Simulation summary

Compound; Symmetry; Method; Result
TiMnAs; P4/nmm; DFT (r2SCAN); "mass per unit volume 6.81 g/cm³; cohesion energy 4.32 eV per atom; total DOS at the Fermi energy 0.407 per eV per atom"
pyrite-type MnSe2; Pa-3; r²SCAN+rVV10; "mass per unit volume 5.48 g/cm³; cohesion energy 3.59 eV per atom"
NaBaAs; P63/mmc; r²SCAN+rVV10; "mass per unit volume 4.38 g/cm³; energy relative to the most stable decomposition products 50 meV atom⁻¹; cohesion energy 3.17 eV per atom"
pyrite-type CdSe2; -; DFT (r2SCAN); "mass per unit volume 6.03 g/cm³; energy relative to the most stable decomposition products 44 meV atom⁻¹; cohesion energy 2.51 eV per atom"